DFT results

Janus monolayer PbGeSe2 of SnS type with Ge–Se in the top sublayer and Pb–Se in the bottom sublayer, uniform polarization reversal at fixed lattice; r²SCAN+rVV10 (remark: not checked against measurements); polarisation switching barrier: 152.78 meV per 4-atom cell
monolayer SiGeSeTe adopting the SnS structure, with Si and Se located above Ge and Te, uniform polarization reversal at fixed lattice; HSE06 on r²SCAN+rVV10 geometries (remark: not checked against measurements; not at this method's own saddle); polarisation switching barrier: 533.84 meV per 4-atom cell
an SnS-type monolayer of PbSnSe2 (Sn and Se above, Pb and Se below), uniform polarization reversal at fixed lattice; r²SCAN+rVV10 (remark: not checked against measurements); polarisation switching barrier: 13.50 meV per 4-atom cell